* Cs2AgInCl6 double perovskite (Fm-3m), at 0.5 GPa: PBE0@PBE calculated minimum direct energy gap 3.126 eV